First-principles data

* monoclinic Al1 Cu1 I4 (No. 12), two-dimensional crystal, 3 layers: optB86b-vdW E_vac − E_CBM 4.43 eV
* hexagonal boron monoarsenide (BAs) (No. 187), two-dimensional crystal, 2 layers: vdW-DF2 (remark: doubtful) E_vac − E_CBM 4.38 eV
* orthorhombic ordered Zn0.25Cd0.75S0.25Se0.25Te0.5 (No. 25): PBE density 5.277 g/cm³, average nearest-neighbor distance 2.602 Å, length of lattice vector a 4.390 Å, lattice constant b 8.848 Å, lattice parameter c 6.229 Å, mean separation ⟨d⟩ between cadmium and its 4 closest neighbors 2.734 Å
* monoclinic Hf1 Pt2 Se6 (No. 12), two-dimensional crystal, 1 layer: PBE+D3(BJ) heat of formation -0.52 eV/atom
* (11-20)-oriented rhombohedral C1 N1 Ti2 surface (No. 166), 7.5 Å film: LDA density of states N(E) averaged over approximately E_F ± 0.2 eV 0.368 states/eV per atom
* (11-20)-oriented rhombohedral ordered Ga0.8Al0.2P surface (No. 160), 5.8 Å film: r²SCAN ionisation energy 5.72 eV
* (0 1 0)-oriented monoclinic Ir1 Si2 Ti1 surface (No. 11), 6.0 Å film: PBE work function φ 4.53 eV
* CdSb2 (Pna21), (100) surface, 22.7 Å film: r²SCAN E_vac − E_CBM 3.56 eV
* (11-20)-oriented hexagonal ordered Ta0.5Nb0.5N surface (No. 187), 5.9 Å film: PBEsol surface energy σ 2.87 J m⁻²
* Sb4SeS3I4 (Pm): PBE+D3(BJ) cell volume per atom 29.3 A^3/atom
* trigonal Hf1 Ti2 (No. 164), neutral Ti vacancy (V_Ti) (next to 3 Hf and 9 Ti), 24-atom cell: PBEsol average nearest-neighbor outward relaxation at the defect site -0.039 Å, largest atomic shift in the host crystal 0.116 Å
* (0 1 0)-oriented M'-type yttrium orthotantalate surface, 16.3 Å film: BLYP (remark: doubtful: it includes the strain energy of another functional's geometry) surface energy σ 0.45 J m⁻²